DFT (LDA) run on NaGa4 (I4/mmm), neutral Ga vacancy (4-fold site), 25-atom cell finished: density of states within about 0.4 eV of the Fermi energy = 0.291 states/eV per atom